DFT results

compound	symmetry	theory	V/N [Å³ per atom]
ZrPd₂P₂	P-3m1	DFT (PBEsol)	16